Ca2SnSiO6 (C2/m) by LDA => directionally averaged hole effective mass (harmonic mean) 2.011 m_0
ScIn3Si4O14 (R-3m) by PBEsol => directionally averaged hole effective mass (harmonic mean) 1.283 m_0, modulus of rigidity (Hill average) 114.4 GPa, polycrystalline Young's modulus (Hill) 297.6 GPa, Γ-point frequency of the computational cell's topmost phonon branch 844.6 cm⁻¹, ν (Hill average) 0.300, longitudinal wave velocity of the polycrystalline aggregate 8.335 km s⁻¹
Hf3Zr2S5Se5 (Cm), free-standing 2D crystal, 2-layer stack by LDA => directionally averaged hole effective mass (harmonic mean) 0.187 m_0
Mg2Cu4SiGeS6Se2 (Cm) by PBEsol => directionally averaged hole effective mass (harmonic mean) 0.471 m_0, mixing energy relative to MgCu2SiS3Se and MgCu2GeS3Se in the Cm structure 1.185 meV per atom
LiZnCdGaSe4 (I-4) by HSE06 => directionally averaged hole effective mass (harmonic mean) 0.384 m_0, mixing energy relative to LiZn2GaSe4 and LiCd2GaSe4 in the I-42m structure -0.352 meV per atom
In6TeS3Se2 (Cm), free-standing 2D crystal, layer number N = 1 by rev-vdW-DF2 => directionally averaged hole effective mass (harmonic mean) 0.277 m_0
ordered GeS0.25Se0.75 (Cmc2_1) by r²SCAN+rVV10 => directionally averaged hole effective mass (harmonic mean) 1.095 m_0
TlAsS2 (P-1), free-standing 2D crystal, 2-layer stack by LDA => directionally averaged hole effective mass (harmonic mean) 0.816 m_0
La2SeF2Cl2 (R-3m), free-standing 2D crystal, 2-layer stack by MS-PBEl => directionally averaged hole effective mass (harmonic mean) 0.653 m_0
Ga2SnI6 (R3) by MS0 => directionally averaged hole effective mass (harmonic mean) 1.230 m_0
PbMn2I6 (C2/m) by LDA => directionally averaged hole effective mass (harmonic mean) 0.877 m_0, maximum atom-resolved spin moment 4.307 μB
Mg10SeSTe8 (C222) by LMBJ => directionally averaged hole effective mass (harmonic mean) 0.645 m_0
VGeO4 (I4_1md) by HSE06 => directionally averaged hole effective mass (harmonic mean) 1.424 m_0, maximum atom-resolved spin moment 0.871 μB
Cd2SnGeP2As2 (C2) by r2SCAN => directionally averaged hole effective mass (harmonic mean) 0.111 m_0, modulus of rigidity (Hill average) 31.25 GPa, polycrystalline Young's modulus (Hill) 80.51 GPa, mixing energy relative to CdSnPAs and CdGePAs in the I212121 structure 3.524 meV per atom, ν (Hill average) 0.288, longitudinal wave velocity of the polycrystalline aggregate 4.516 km s⁻¹
Al3PAsSb (C222_1) by LDA => directionally averaged hole effective mass (harmonic mean) 0.279 m_0
AlGaS2Se (Cc) by PBEsol (remark: doubtful) => directionally averaged hole effective mass (harmonic mean) 1.948 m_0
MnS2O6F2 (P-3), free-standing 2D crystal, layer number N = 1 by LDA+U+SOC => directionally averaged hole effective mass (harmonic mean) 2.103 m_0, maximum atom-resolved spin moment 4.667 μB, maximum absolute local orbital moment 0.001 μB
Sr5Nb4O15 (P-3m1) by PBEsol => directionally averaged hole effective mass (harmonic mean) 1.396 m_0
PbSnMgSe3 (C2) by PBEsol (remark: doubtful: the gap is so narrow that the bands may be inverted) => directionally averaged hole effective mass (harmonic mean) 0.166 m_0
Ge5Si (C2/m) by r2SCAN => directionally averaged hole effective mass (harmonic mean) 0.089 m_0
Ta2O5 (C2/m) by r2SCAN (remark: doubtful: it relaxed to a cell whose proportions differ from the given one's by over 8%) => directionally averaged hole effective mass (harmonic mean) 1.270 m_0, modulus of rigidity (Hill average) 26.12 GPa, polycrystalline Young's modulus (Hill) 69.56 GPa, ν (Hill average) 0.331, longitudinal wave velocity of the polycrystalline aggregate 4.156 km s⁻¹, shear sound speed (polycrystalline) 2.087 km s⁻¹ [lab value: Ta2O5 (phase not stated): shear modulus 58 GPa (effective C44 of textured sputtered film, surface acoustic waves), Young's modulus 140 GPa (deposited film), Poisson's ratio 0.23 (deposited film), longitudinal speed of sound 4.8 km/s (textured sputtered film, surface acoustic waves), transverse speed of sound 2.6 km/s (textured sputtered film, surface acoustic waves)]
MgCd3Zn2S6 (Cm) by r2SCAN => directionally averaged hole effective mass (harmonic mean) 0.540 m_0
Cu4C4N4SeS3 (R3m) by HSE06 => directionally averaged hole effective mass (harmonic mean) 0.645 m_0, mixing energy relative to CuCNS and CuCNSe in the R3m structure 1.410 meV per atom
Hf2ZrS3Se3 (P31m), sheet, 2 layers by r²SCAN+D3(BJ) => directionally averaged hole effective mass (harmonic mean) 0.232 m_0
Cs2LaBiSe4 (P2/m) by LAK => directionally averaged hole effective mass (harmonic mean) 0.621 m_0
RbAgF2 (R-3m) by PBEsol (remark: doubtful) => directionally averaged hole effective mass (harmonic mean) 4.286 m_0
Ti3SnO8 (Immm) by PBEsol => directionally averaged hole effective mass (harmonic mean) 2.088 m_0, mixing energy relative to SnO2 and TiO2 in the P42/mnm structure 28.54 meV per atom
PbGeGa2F10 (C2) by PBEsol (remark: doubtful) => directionally averaged hole effective mass (harmonic mean) 5.215 m_0
MgCd3Zn2Te6 (Cm) by PBEsol => directionally averaged hole effective mass (harmonic mean) 0.227 m_0
NaSr2Pb2B3N6 (Fmmm) by mTASK => directionally averaged hole effective mass (harmonic mean) 0.536 m_0
ordered AlP0.4As0.6 (C2) by BEEF-vdW => directionally averaged hole effective mass (harmonic mean) 0.303 m_0
SrCa2V2O8 (C2/m) by mBJ => directionally averaged hole effective mass (harmonic mean) 3.008 m_0